Simulation summary

compound; space group; case; functional; result
Hf4CN3; #221; spin-orbit: if heavy; the Boltzmann equation for a metal (on r²SCAN's electron-phonon coupling, with PBEsol's spin-orbit correction); "phonon contribution to the electrical resistivity at 300 K 14.85 uOhm cm; electrical resistivity due to phonon scattering at 300 K in the direction of highest conductivity (r²SCAN plus any spin-orbit coupling correction) 14.85 uOhm cm; ratio of worst-direction to best-direction resistivity in r2SCAN, after any SOC correction 1.00; r2SCAN electron mean free path at 300 K, including any spin-orbit correction 6.2 nm; electron transport relaxation time τtr at 300 K (Drude model, r2SCAN, incl. any SOC correction) 5.9 fs; r2SCAN square-wire resistivity ρ (w = 8 nm, T = 300 K, any SOC correction included) 23.1 uOhm cm"
MnCu3; #139; -; phonons alone in PBEsol, with the spins held in order, at 300 K; "phonon contribution to the electrical resistivity at 300 K 14.82 uOhm cm; electron mean free path due to electron-phonon scattering at 300 K 13.4 nm"
La3Sb2Te; #71; spin-orbit: if heavy; the Boltzmann equation for a metal (on r²SCAN's electron-phonon coupling, with PBEsol's spin-orbit correction); "phonon contribution to the electrical resistivity at 300 K 23.77 uOhm cm; electrical resistivity due to phonon scattering at 300 K in the direction of highest conductivity (r²SCAN plus any spin-orbit coupling correction) 23.02 uOhm cm; ratio of worst-direction to best-direction resistivity in r2SCAN, after any SOC correction 1.07; r2SCAN electron mean free path at 300 K, including any spin-orbit correction 12.0 nm; electron transport relaxation time τtr at 300 K (Drude model, r2SCAN, incl. any SOC correction) 18.3 fs; r2SCAN square-wire resistivity ρ (w = 8 nm, T = 300 K, any SOC correction included) 45.2 uOhm cm"
Sc6C2O2N; #12; spin-orbit: if heavy; phonons alone in r²SCAN, at 300 K; "phonon contribution to the electrical resistivity at 300 K 23.58 uOhm cm; r2SCAN electron mean free path at 300 K, including any spin-orbit correction 12.0 nm"